First-principles data

Calculations on the band of the O-H stretch of weakly hydrogen-bonded OH bonded to Hf and Si (one mode per cell) at the reacting site after the step O-HfCl3* + tBuOH → O-HfCl2(OtBu)* + HCl (earlier: HfCl4 binds at O-H and loses Cl as HCl) on (101) surface of α-cristobalite SiO2 with 4.9 Q³ silanols/nm² (1.6 nm² surface cell) with GGA-PBEsol (remark: not checked against measurements; the product may have lower forms) yield an absolute IR intensity A per cell (E-field perpendicular to the surface) of 0.5 km/mol.